bare TiN(100), one impact of a neutral 25 eV Cl atom, incident along the normal, aimed at a point 0.1 Å from the highest Ti atom, on a line that passes 0.10 Å from Ti 0.2 Å below the top and 0.10 Å from N 2.2 Å below the top, slab at 0 K, depths below the host's highest atom, negative above it / r²SCAN molecular dynamics (remark: one trajectory, not a mean) / distance from the projectile to its nearest atom (at 44.7 fs) 3.13 Å
F-passivated 2×1 Si(100) surface with each dimer atom capped by a single F, one impact of a neutral 25 eV Kr atom, vertical incidence, aimed 0.1 Å from the highest Si, line passing 0.59 Å from an F at z = +1.5 Å and 0.10 Å from an Si at z = 0 (z up from the top), slab 0 K, depth below the host's top atom, negative above / r²SCAN molecular dynamics (remark: one trajectory, not a mean) / distance from the projectile to its nearest atom (at 69.9 fs) 2.23 Å / distance from the projectile to its nearest atom (at 180.5 fs) 3.08 Å / distance from the projectile to its nearest atom (at 303.5 fs) 3.69 Å / distance from the projectile to its nearest atom (at 411.5 fs) 3.25 Å / distance from the projectile to its nearest atom (at 519.5 fs) 3.60 Å